With G0W0@ωB97X-D3(BJ)//ωB97X-D3(BJ), we obtain for gaseous AlF2(NH2) (name: amidodifluoroaluminium) (remark: not checked against measurements) an E_B of occupied level 8 (numbered from the HOMO, degenerate levels grouped) of 17.4 eV, an E_B of occupied level 9 (numbered from the HOMO, degenerate levels grouped) of 27.0 eV and an E_B of occupied level 10 (numbered from the HOMO, degenerate levels grouped) of 36.5 eV.